In$_3$GaAl$_2$N$_6$ (R3), neutral antisite aluminum on the indium sublattice (AlIn), 24-atom cell, μ$_i$ = μ$_i$(pure element) | PET-OMat-S (machine-learned potential) | E$_f$: -3.19 eV
La$_2$Pd$_2$Au$_3$ (C2/m), neutral boron interstitial defect (B$_{\mathrm{i}}$), 28-atom cell, μ$_i$ = μ$_i$(pure element) | vdW-DF2 (remark: doubtful: it includes the strain energy of another functional's geometry) | E$_f$: 2.78 eV
Ba$_2$Au$_3$InGa$_4$ (P$\bar{4}$m2), neutral vacancy on the barium sublattice (VBa), 30-atom cell, μ$_i$ = μ$_i$(pure element) | HSE06 hybrid DFT (remark: doubtful: it includes the strain energy of another functional's geometry) | E$_f$: 3.39 eV
La2Pd3InSi4 (P-4m2), neutral Pd-on-La antisite, 30-atom cell, from the pure elements | rMS-RPBEl (remark: doubtful: it includes the strain energy of another functional's geometry) | E$_f$: 3.86 eV
RbCl$_2$F (P4/mmm), neutral lithium interstitial defect (Li$_{\mathrm{i}}$), 32-atom cell, μ$_i$ = μ$_i$(pure element) | HSE06 hybrid DFT | E$_f$: -2.80 eV
SnGe$_3$ (I$\bar{4}$2d), neutral vacancy on the tin sublattice (VSn), supercell of 32 atoms, under germanium-rich conditions | r2SCAN+SOC (remark: doubtful: it includes the strain energy of another functional's geometry) | E$_f$: 2.99 eV
SrY$_3$In$_4$ (P4/mmm), neutral antisite strontium on the yttrium sublattice (SrY) (site 3 of 3), 32-atom cell, μ$_i$ = μ$_i$(pure element) | DFT (PBEsol) | E$_f$: 0.52 eV
TiV3In2C2 (P3m1), neutral V vacancy (site 1 of 3), 32-atom cell, from the pure elements | PET-MAD-S 1.6 (machine-learned potential) | E$_f$: 2.88 eV
TaNb$_4$Se$_2$S$_2$ (C2/m), neutral vacancy on the selenium sublattice (VSe), 27-atom cell, μ$_i$ = μ$_i$(pure element) | HSE06 hybrid DFT (remark: doubtful: it includes the strain energy of another functional's geometry) | E$_f$: 3.55 eV
MgZn$_5$S$_5$Se (Cm), neutral vacancy on the sulfur sublattice (VS) (site 4 of 5), 36-atom cell, μ$_i$ = μ$_i$(pure element) | HSE06 hybrid DFT (remark: doubtful: it includes the strain energy of another functional's geometry) | E$_f$: 3.97 eV
AuAg$_4$In$_7$ (Amm2), neutral vacancy on the silver sublattice (VAg), 24-atom cell, μ$_i$ = μ$_i$(pure element) | DFT (PBEsol) | E$_f$: 0.45 eV
AgSn$_2$ (I4/mmm), neutral carbon interstitial defect (C$_{\mathrm{i}}$), supercell of 27 atoms, under silver-rich conditions | HSE06 hybrid DFT (remark: doubtful: it includes the strain energy of another functional's geometry) | E$_f$: 3.53 eV
Pd$_7$Ag (Fm$\bar{3}$m), neutral helium interstitial defect (He$_{\mathrm{i}}$), supercell of 32 atoms, under palladium-rich conditions | MS1 (remark: doubtful: it includes the strain energy of another functional's geometry) | E$_f$: 3.62 eV
ZrCu$_4$Zn (F$\bar{4}$3m), neutral vacancy on the copper sublattice (VCu), 24-atom cell, μ$_i$ = μ$_i$(pure element) | r2SCAN meta-GGA | E$_f$: 1.25 eV
Hg$_3$Zn$_5$S$_3$Se$_5$ (P3m1), neutral vacancy on the selenium sublattice (VSe) (site 5 of 5), 48-atom cell, μ$_i$ = μ$_i$(pure element) | r2SCAN meta-GGA | E$_f$: 3.81 eV
Zr$_3$Ti$_3$V$_4$Si$_6$ (Amm2), neutral vacancy on the silicon sublattice (v$_{\mathrm{Si}}$) (next to 2 Si, 2 Ti, 4 V and 3 Zr), 32-atom cell, μ$_i$ = μ$_i$(pure element) | OFR2 (remark: doubtful: it includes the strain energy of another functional's geometry) | E$_f$: 3.80 eV